Computed values

Formula	Case	Method	Kinetic energy of H along the surface normal at t = 2.19 fs [eV]	Kinetic energy of H along the surface normal at t = 4.73 fs [eV]	Kinetic energy of H along the surface normal at t = 7.45 fs [eV]	Kinetic energy of H along the surface normal at t = 12.22 fs [eV]	Kinetic energy of H along the surface normal at t = 19.29 fs [eV]
initially bare Mo(110), then modified (added H: 7.2 per nm²)	recoil ejection of H from the surface, kick along the outward normal to the H atom, which has 3 H-Mo bonds to the surface and is outermost, 0.84 nm² cell at 0 K, one trajectory after a recoil of 3.318 eV	r2SCAN molecular dynamics	2.81	1.79	0.96	0.40	0.19